Computed values

LiIr3 (Imm2, orthorhombic); DFT-r2SCAN (remark: not checked against measurements); total Fermi surface area, summed over both spins: 39.6 Å⁻²; average Fermi velocity: 6.15 ×10⁵ m/s; N(EF): 0.634 states/(eV atom)
Pd3Be (Cmcm); DFT-HSE06 (remark: not checked against measurements); total Fermi surface area, summed over both spins: 25.5 Å⁻²; average Fermi velocity: 9.24 ×10⁵ m/s; N(EF): 0.228 states/(eV atom)